Calculated properties

With GGA-PBEsol, we obtain for orthorhombic Hf₂ZrV in Imm2 (+0.5% (001) biaxial strain) a net magnetization of 0.47 μ_B/atom.
With GGA-PBE, we obtain for cubic NdTe (neodymium monotelluride) in Fm-3m a net magnetization of 1.88 μ_B/atom.
With GGA-PBEsol, we obtain for trigonal Mn₂PCl in P3m1 (ferromagnetic) a net magnetization of 1.51 μ_B/atom.
With GGA-PBEsol, we obtain for cubic SrBaRu₂O₆ in Fm-3m (at a pressure of 8 GPa) a net magnetization of 0.26 μ_B/atom.
Calculations on cubic Ca₂CrReO₆ in Fm-3m with PBE+U (remark: doubtful) yield a net magnetization of 0.10 μ_B/atom.
Calculations on trigonal Ge₂V₂Te₅ in P-3m1 (P-3m1 site ordering, fraction of unlike pairs = 43%) with HSEsol yield a net magnetization of 0.48 μ_B/atom.
Calculations on monoclinic Cr₃V₂O₈ in P2₁ with r²SCAN yield a net magnetization of 0.92 μ_B/atom.
With LDA, we obtain for monoclinic CuFeI₄ in Cm a net magnetization of 0.64 μ_B/atom.
Calculations on monoclinic MgMnO₂ in Cm with PBE+U (remark: not the ground state) yield a net magnetization of 1.25 μ_B/atom.
Calculations on tetragonal NbCoNiSi₂ in I-4m2 (fixed HfCoNiSi₂ cell) with GGA-PBEsol yield a net magnetization of 0.17 μ_B/atom.
Calculations on Ti2NbVO8 in Pmmm with LDA yield a net magnetization of 0.13 μ_B/atom.
With GGA-PBE, we obtain for rhombohedral Mn₂PI in R-3m a net magnetization of 0.00 μ_B/atom.